Computed values

compound & space group & system & experiment & theory & remark & result \\
\hline
Na2YSbTe4 & P2/m & - & - & PBEsol & - & E_form -0.87 eV per atom \\
CsNiO2 & Cmcm & ferromagnetic (110) sheets with alternating magnetization & - & HSE06 & - & maximum site-projected spin moment 0.551 μB \\
V3WSi2C6 & P3m1 & - & - & MACE-MPA-0 (machine-learned potential) & without LO-TO splitting & highest Γ-point phonon frequency 671 cm^-1 \\
Ca4Bi2O & I4/mmm & +1.5% strain applied along the [100] axis & - & HSE06 & - & theoretical direct gap E_g,dir 1.744 eV; harmonic mean of the directional hole effective masses 0.220 m_e; E_strain 1.468 meV per atom; axial stress under uniaxial loading (tensile positive) 1.224 GPa \\
SrVF6 & R-3m & - & - & GAM & - & magnetic moment 0.12 μB per atom \\
CoNiCu3Al5 & P4mm & - & - & rev-vdW-DF2 & - & density of states N(E) averaged over approximately E_F ± 0.2 eV 0.272 states/eV per atom; spin polarization around the Fermi energy -11.02 %; maximum site-projected spin moment 0.542 μB \\
TiZrVTe6 & Cm & (001) plane strained biaxially by +0.8% & - & r²SCAN+rVV10 & - & longest center-to-vertex distance in the Zr coordination polyhedron 2.910 Å; perpendicular strain ε_⊥ along the (001) normal -0.359 % \\
SmNiO3 & Pm-3m & started as P4/mmm & - & LDA & - & theoretical energy band gap 0.00 eV \\
RbKHgSb & P-6m2 & - & - & PBEsol & - & volume per atom 37.2 Å^3/atom \\
HfTiNbPb & P4mm & - & - & HSE12 & - & volume per atom 20.0 Å^3/atom \\
BaCu2SnS4 & I222 & at 1 GPa & BaCu2SnS4 (trigonal, P31) at ambient pressure: band gap = 1.96 eV & mTASK & - & theoretical energy band gap 1.62 eV \\
Zr3AlN & Cmcm & -1.5% strain applied along the [001] axis & - & r2SCAN & - & longest center-to-vertex distance in the Zr coordination polyhedron 2.280 Å; average Poisson strain 0.407 % \\
Sn3Ge7 & I-4m2 & - & - & PBEsol & - & volume per atom 26.2 Å^3/atom \\
LaVS4 & I41/a & - & - & PBEsol & - & single-crystal elastic constant C33 91.21 GPa; single-crystal elastic constant C44 18.19 GPa; Voigt-Reuss-Hill Poisson ratio ν_VRH 0.402; longitudinal wave velocity of the polycrystalline aggregate 4.712 km/s; transverse wave speed c_T in a polycrystalline solid 1.905 km/s; Debye temperature from elastic constants 226.4 K \\
ScAgSe2 & P-3m1 & - & - & mBEEF & - & volume per atom 22.2 Å^3/atom \\
Nb2Se5 & C2/m & - & - & r2SCAN & - & E_form -0.57 eV per atom \\
Mn8CoNi3Al4 & P-43m & +1.6% strain applied along the [110] axis & - & SOGGA & doubtful & density of states N(E) averaged over approximately E_F ± 0.4 eV 0.829 states/eV per atom; spin polarization around the Fermi energy -2.11 %; maximum site-projected spin moment 2.652 μB \\
InAl5N5Sb & Cm & - & - & HSE06 & - & theoretical energy band gap 0.00 eV \\
Ir2Cu3Al3 & P3m1 & +0.5% biaxial strain in the (0001) plane & - & PBEsol & - & volume per atom 14.2 Å^3/atom \\
TaV2Si6 & C222 & (001) plane strained biaxially by -1.5% & - & PET-MAD-S 1.6 (machine-learned potential) & - & volume per atom 12.7 Å^3/atom \\
Lu6As2Sb3Bi & C2/m & - & - & r2SCAN & - & average Lu-site bond length (6 nearest neighbors) 2.989 Å \\
GeSn3TeSe3 & Immm & - & - & r2SCAN & - & volume per atom 27.8 Å^3/atom \\
Sn4Si7C & Pm & - & - & PET-OMAD-S (machine-learned potential) & - & B_0 72 GPa \\
Cd2SeTe & P-4m2 & - & - & PBEsol+D3(BJ) & - & effective mass of electrons 0.05 m_e \\
MnPtSe3S & Pm & ↑↑↓ spin order & - & HSE06 & - & maximum site-projected spin moment 3.659 μB \\
GaTaO4 & P21212 & - & - & SevenNet-l3i5 (machine-learned potential) & - & energy relative to the P2/c ordering 36.62 meV per atom \\
U2TlSe6 & Immm & (001) plane strained biaxially by +3.6% & - & LDA & - & density of states N(E) averaged over approximately E_F ± 0.2 eV 1.831 states/eV per atom; spin polarization around the Fermi energy 92.70 %; maximum site-projected spin moment 1.704 μB \\
MoPt3Cu2 & P4/mmm & (001) plane strained biaxially by -1% & - & PBEsol & doubtful & density of states N(E) averaged over approximately E_F ± 0.2 eV 0.582 states/eV per atom \\
WTeO6 & P3 & - & - & GW (G0W0 from PBE) & - & theoretical energy band gap 3.43 eV \\
PtSi & Pmmn & - & - & PBEsol & - & density of states N(E) averaged over approximately E_F ± 0.4 eV 0.268 states/eV per atom \\
stannite-type Cu2ZnGeS4 & - & +3% strain along the [001] axis, no transverse cell relaxation & - & r2SCAN & - & median ħω of optical transitions 4.871 eV; E_strain 5.233 meV per atom; axial stress under uniaxial loading (tensile positive) 3.237 GPa \\
Na2Fe2OSe2 & I4/mmm & parallel spin configuration & - & r2SCAN & - & magnetic moment 1.14 μB per atom \\